Simulation summary

PBE gives ZnGeO2 (Cmc21) a hole mass (harmonic mean over directions) of 0.718 m_e.

PBEsol gives beta-quartz SiO2 (+2.4% biaxial strain parallel to (0001), zero out-of-plane strain) (remark: doubtful) a hole mass (harmonic mean over directions) of 2.992 m_e and an energy relative to the unstrained cell of 13.73 meV/atom.

r²SCAN+rVV10 gives TiO2-II a hole mass (harmonic mean over directions) of 1.074 m_e. Experiment gives TiO2 (anatase, I41/amd) a hole mass of 0.8 m_e (298 K).

r2SCAN gives In2SiF6 (Fm-3m) (remark: doubtful) a hole mass (harmonic mean over directions) of 4.986 m_e.

r²SCAN+D4 predicts that ordered In0.5Ga0.5P (Cm) (uniaxial strain ε = -0.75% along [100]) has a hole mass (harmonic mean over directions) of 0.228 m_e.

MS2 gives GaBP2 (P3m1) a hole mass (harmonic mean over directions) of 0.329 m_e.

optB88-vdW gives ordered W0.75Mo0.25S2 (Imm2) (uniaxial ε_[100] = -3%, ε⊥ = 0) a hole mass (harmonic mean over directions) of 0.759 m_e, an energy relative to the unstrained cell of 13.25 meV/atom and a uniaxial stress, positive in tension of -8.049 GPa.

revTPSS gives SnPbCs2Br6 (Fm-3m) a hole mass (harmonic mean over directions) of 0.112 m_e.

PBE predicts that Pb3Cd5Te8 (Cm) (keeping the Cd5Hg3Te8 lattice) has a hole mass (harmonic mean over directions) of 0.470 m_e.

revPBE gives ordered In0.5Al0.5N (P3m1) a hole mass (harmonic mean over directions) of 0.400 m_e.

PBE predicts that LiMg6GaO8 (P4/mmm) (-1% uniaxial strain along [110]) (remark: doubtful) has a hole mass (harmonic mean over directions) of 1.335 m_e.

WC predicts that CaMgO2 (R-3m) ((11-20) biaxial strain, ε = +2%) has a hole mass (harmonic mean over directions) of 0.903 m_e.

GLLB-SC predicts that AlGa2P3 (P3m1) (keeping the Ga2AlAs3 lattice) has a hole mass (harmonic mean over directions) of 0.239 m_e.

PBE predicts that ordered Hf0.5Zr0.5O2 (I41/a) (+3% biaxial strain parallel to (001), zero out-of-plane strain) (remark: doubtful) has a hole mass (harmonic mean over directions) of 1.462 m_e.

GLLB-SC gives Ge4SSe3 (Pm) (remark: doubtful) a hole mass (harmonic mean over directions) of 0.606 m_e.

r²SCAN+rVV10 predicts that FeCsS2 (Immm) (uniaxial strain ε = +1% along [010]) has a hole mass (harmonic mean over directions) of 1.400 m_e and a largest spin moment on one atom of 3.269 μB.

AM05 gives PbZrBa2O6 (P4/mmm) ((001) biaxial strain, ε = +1.2%) (remark: doubtful) a hole mass (harmonic mean over directions) of 1.387 m_e.

rev-vdW-DF2 predicts that PtSnS2Se2 (P2/m) has a hole mass (harmonic mean over directions) of 0.251 m_e.

PBE+D3(BJ) gives HgPbTe2 (R3m) (remark: doubtful: the gap is so narrow that the bands may be inverted) a hole mass (harmonic mean over directions) of 0.336 m_e.

PBE predicts that YSc3B2N6 (Cm) has a hole mass (harmonic mean over directions) of 1.533 m_e.

LDA predicts that MoSSe (P-6m2) (uniaxial strain ε = +3% along [11-20]) has a hole mass (harmonic mean over directions) of 0.748 m_e.

GLLB-SC predicts that Al3Y2BN6 (Cm) (keeping the In2Al3BN6 lattice) (remark: doubtful) has a hole mass (harmonic mean over directions) of 1.680 m_e.

PBE gives ordered LiCl0.75Br0.25 (C2/m) (remark: doubtful) a hole mass (harmonic mean over directions) of 1.050 m_e.

PBEsol gives SnGeC2 (Cm) (+1% biaxial strain in the (001) plane) a hole mass (harmonic mean over directions) of 0.375 m_e, an energy relative to the unstrained cell of 3.176 meV/atom and a mean in-plane stress, positive in tension of 3.887 GPa.